Simulation summary

We ran r2SCAN+rVV10 on the P4/nmm BaHfN2 (001)/P63/mmc CuAlO2 (10-10) interface and found that its interfacial work of separation is 0.465 J/m2, its d_min (film–substrate) is 3.12 angstrom and its interfacial dipole energy is -1.33 eV.
When MoO3 on SnS2 is calculated with r2SCAN+rVV10 with HSE06 band edges, the conduction band step from SnS2 to MoO3 is -1.69 eV.